Calculated properties

Calculations on the reaction Mo(PhEt)2* → Mo(PhEt)* + PhEt* on Mo(321) precovered with 9.0 NH per nm² (1.67 nm² cell, PhEt: ethylbenzene) with rev-vdW-DF2 (remark: this method missed its lab check on clean surfaces' barriers; the saddle has no imaginary mode on a rigid slab; the layer rearranges into a higher form than its reference, and a lower one may exist; the search may have missed a lower arrangement of the layer; getting through the layer probably has a higher barrier) yield an activation barrier relative to the adsorbed reactant of 0.10 eV and an E_TS relative to the gas-phase reactant of -0.60 eV.
Calculations on the reaction Ru(CH2CHCH2)2(cod)* → Ru(CH2CHCH2)(CH2CCH2)(cod)* + H* on Ru(0001) precovered with 7.5 NH per nm² (1.59 nm² cell, cod: 1,5-cyclooctadiene) with RPBE//rev-vdW-DF2 (remark: the layer has a lower arrangement that the search missed; the reactant is unbound in this method, so this means little) yield an activation barrier relative to the adsorbed reactant of 1.68 eV.
Calculations on the elementary step Rh(cyclo[CH2CHCHCHCHCH])(ads) → Rh(ads) + cyclo[CH2CHCHCHCHCH](ads) on the Rh(100) surface with RPBE//rev-vdW-DF2 (remark: a bond is so stretched that an adsorbate may be little more than its pieces) yield an activation barrier relative to the adsorbed reactant of 0.24 eV.
With optB88-vdW//rev-vdW-DF2, we obtain for HCOOH* dissociation into HCO* and OH* on Ir(111) with 7.8 preadsorbed CO per nm² (1.03 nm² cell) (remark: the same calculation in rev-vdW-DF2 missed its lab check on clean surfaces' barriers; the layer rearranges into a higher form than its reference, and a lower one may exist) an activation barrier relative to the adsorbed reactant of 0.70 eV, a reverse activation energy relative to the separately adsorbed products of 0.23 eV and an E_TS(covered) − E_TS(clean), both relative to the gas phase of 0.51 eV.